First-principles data

1. NiCuIn4 in P4/mmm, on the lattice of NiAgIn4: r2SCAN meta-GGA average DOS within approximately ±0.2 eV of the Fermi level 0.374 states/eV per atom, direction-averaged Drude plasma frequency 7.113 eV, in-plane Drude plasma frequency 7.251 eV, intraband plasma frequency ωp (E ∥ c) 6.828 eV, orientation-averaged ρλ product 10.69 10⁻¹⁶ Ω m², in-plane ρ0 × λ (⊥ c) 10.34 10⁻¹⁶ Ω m²
2. Mo2N in P-31m: DFT-LDA (remark: doubtful) average DOS within approximately ±0.2 eV of the Fermi level 0.601 states/eV per atom
3. rhombohedral Sb2Sc3 in R-3m, No. 166, same cell size and shape as Sc3Bi2: r2SCAN+rVV10 average DOS within approximately ±0.2 eV of the Fermi level 0.955 states/eV per atom
4. orthorhombic AlGaPdRu in Pmmm, No. 47: HSE06 hybrid DFT average DOS within approximately ±0.2 eV of the Fermi level 0.166 states/eV per atom, avg. Fermi velocity vF 8.375 10⁵ m/s